Simulation summary

HfSiO4 [I41/amd], Bi on Si's site by G₀W₀@r²SCAN + r²SCAN relaxation energies (remark: spin-orbit coupling matters here, and is left out; an unsure finite-size correction; may be too deep; the carriers may be the host's own; a charge may not be stable; the host's gap may be too narrow; not converged with the cell's size; not checked against measurements) -> (4−/3−) thermodynamic transition level above the valence band edge 7.20 eV, (5−/4−) thermodynamic transition level above the valence band edge 7.12 eV
HfZrO4 [Pc, monoclinic], Ag atom occupying a Hf lattice site (AgHf), spin-polarized, total moment 0 μB at charge state -1 and 1 μB at charge state -2 by DD-r²SCAN -> (2−/−) thermodynamic transition level above the valence band edge 2.02 eV, (2−/−) thermodynamic transition level below the conduction band edge 4.31 eV
diamond cubic Si, substitutional Ag adjacent to the H interstitial (Ag(Si)–H(i)), most stable configuration of each charge state by r2SCAN (remark: the spin is unsure) -> (−/0) thermodynamic transition level above the valence band edge 0.56 eV, pressure coefficient of ε(0/-1) − EV -31 meV/GPa, pressure derivative of the (0/-1) level depth below the conduction-band minimum 13 meV/GPa
4H-SiC, Si-on-C antisite defect adjacent to a vanadium atom occupying a Si lattice site, most stable configuration of each charge state by HSE06 (remark: not checked against measurements) -> (−/0) thermodynamic transition level above the valence band edge 2.23 eV, pressure coefficient of ε(0/-1) − EV 11 meV/GPa, pressure derivative of the (0/-1) level depth below the conduction-band minimum -9 meV/GPa
monoclinic HfO2, Nb atom occupying a Hf lattice site adjacent to the F interstitial (Nb(Hf)–F(i)), most stable configuration of each charge state by DD-r²SCAN (remark: not checked against measurements) -> (0/+) thermodynamic transition level above the valence band edge 1.52 eV, pressure coefficient of ε(+1/0) − EV 22 meV/GPa, pressure derivative of the (+1/0) level depth below the conduction-band minimum -14 meV/GPa
β-Ga2O3, Ca atom occupying a Ga lattice site adjacent to a Fe atom occupying a Ga lattice site (CaGa–FeGa), most stable configuration of each charge state by HSE06 (remark: not checked against measurements) -> (−/0) thermodynamic transition level above the valence band edge 1.28 eV, pressure coefficient of ε(0/-1) − EV 21 meV/GPa, pressure derivative of the (0/-1) level depth below the conduction-band minimum 25 meV/GPa
sapphire (Al2O3), Ta atom occupying an Al lattice site (TaAl), spin-polarized, total moment 0 μB at charge state +2 and 1 μB at charge state +1 by HSE06 -> (+/2+) thermodynamic transition level above the valence band edge 4.42 eV, (+/2+) thermodynamic transition level below the conduction band edge 3.69 eV
monoclinic ZrO2 [P21/c], La on Zr's site, net spin 1 μB at charge 0 and 0 μB at charge -1 by DD-r²SCAN (remark: the same atoms are lower as another defect) -> (−/0) thermodynamic transition level above the valence band edge 1.14 eV, (−/0) thermodynamic transition level below the conduction band edge 4.87 eV
Si2N2O [Cmc2_1, orthorhombic], Al atom occupying a Si lattice site adjacent to a N vacancy defect (AlSi–VN), most stable configuration of each charge state by DD-r²SCAN (remark: the pair may not be bound; its two charges lie on unlike sites or axes; not checked against measurements) -> (2−/−) thermodynamic transition level above the valence band edge 5.83 eV, pressure coefficient of ε(-1/-2) − EV 32 meV/GPa, pressure derivative of the (-1/-2) level depth below the conduction-band minimum 31 meV/GPa
w-AlN, Zn atom occupying an Al lattice site adjacent to a N vacancy defect (ZnAl–VN), spin-polarized, total moment 1 μB at charge state +1 and 0 μB at charge state 0 by HSE06 -> (0/+) thermodynamic transition level above the valence band edge 1.46 eV, (0/+) thermodynamic transition level below the conduction band edge 4.13 eV
rutile GeO2 [P42/mnm], Cd on Ge's site, net spin 2 μB at charge 0 and 1 μB at charge -1 by HSE06 -> (−/0) thermodynamic transition level above the valence band edge 0.72 eV, (−/0) thermodynamic transition level below the conduction band edge 3.05 eV